DFT results

## CsRe2O6 in Cmmm, (170) surface
DFT (r2SCAN) results
work function: 4.35 eV

## Sb2As2OSe2S3 in P21, S vacancy
the study of a defect in HSE06 (with r2SCAN+rVV10's lattice and size correction) results
donor level below the CBM (HSE06): 1.90 eV
distance of the deepest anion-vacancy transition level from the closest band edge in HSE06: 0.78 eV